{"formula": "rhombohedral RaLi4Sb2", "sg": "R-3m", "case": "biaxially strained by -1% in the (0001) plane", "xc": "HSE", "remark": "without LO-TO splitting", "maximum zone-center phonon frequency (no LO-TO splitting) [cm^-1]": 375}
{"formula": "hexagonal ZnIrLa", "sg": "P-6m2", "case": "+2.4% axial strain in the [1-100] direction", "xc": "HSEsol", "lowest zone-center optical phonon frequency (negative if imaginary) [cm^-1]": 67.31}
{"formula": "TiTa2B4", "sg": "Immm", "xc": "HSEsol", "calculated bandgap [eV]": 0.00}
{"formula": "CdY3N", "sg": "Pmmm", "xc": "HSE", "lowest zone-center optical phonon frequency (negative if imaginary) [cm^-1]": 60.13}
{"formula": "tetragonal YAsTe", "sg": "P4/nmm", "xc": "DFT-LDA", "N(E) within ~0.2 eV of EF [states/eV per atom]": 0.352}
{"formula": "tetragonal CdZnTe2", "sg": "P-4m2", "case": "(1,1) superlattice", "xc": "r²SCAN", "theoretical density [g cm⁻³]": 5.655, "mean nearest-neighbour distance [Å]": 2.708, "lattice parameter a [Å]": 4.462, "c lattice constant [Å]": 6.387, "average distance between Cd and its 4 nearest neighbours [Å]": 2.821, "average distance between Zn and its 4 nearest neighbours [Å]": 2.670}
{"formula": "monoclinic dilead trioxide (Pb2O3)", "sg": "P2_1/c", "case": "+1% axial strain in the [100] direction", "xc": "r²SCAN", "strain energy Es [meV/atom]": 0.552, "applied uniaxial stress (σ > 0 for tension) [GPa]": 1.129}
{"formula": "monoclinic NbTiS3Se", "sg": "Cm", "xc": "optB86b-vdW", "remark": "doubtful: it includes the strain energy of another functional's geometry", "E_f [eV atom⁻¹]": -1.24}
{"formula": "TaPd", "sg": "P4/nmm", "case": "+0.8% uniaxial strain along [100]", "xc": "HISS", "remark": "without LO-TO splitting", "maximum zone-center phonon frequency (no LO-TO splitting) [cm^-1]": 211}
{"formula": "YPdIn", "sg": "P-62m", "xc": "WC", "N(E) within ~0.2 eV of EF [states/eV per atom]": 0.683}
{"formula": "tetragonal Ag2CuSc", "sg": "P4mm", "xc": "r²SCAN", "volume [Å³/atom]": 17.0}
{"formula": "tetragonal barium molybdate(VI)", "xc": "GGA-PBEsol", "modulus of rigidity (Hill average) [GPa]": 25.22, "Hill Young's modulus EH [GPa]": 66.77, "single-crystal elastic constant C11 [GPa]": 96.88, "single-crystal elastic constant C12 [GPa]": 57.09, "single-crystal elastic constant C13 [GPa]": 45.18}
{"formula": "orthorhombic Ga4Ca2Sr", "sg": "Immm", "xc": "MS-PBEl", "N(E) within ~0.2 eV of EF [states/eV per atom]": 0.541}
{"formula": "TiCu3", "sg": "Fm-3m", "xc": "r2SCAN+D3(BJ)", "volume [Å³/atom]": 12.3}
{"formula": "MgPd2Cd3", "sg": "P6/mmm", "case": "on the lattice of MgPd2Zn3", "xc": "r²SCAN", "lowest zone-center optical phonon frequency (negative if imaginary) [cm^-1]": -108.1}
{"formula": "rhombohedral Pb5Se4Te", "sg": "R-3m", "case": "at p = 6 GPa", "xc": "PET-MAD-S 1.6 (machine-learned potential)", "volume [Å³/atom]": 27.6}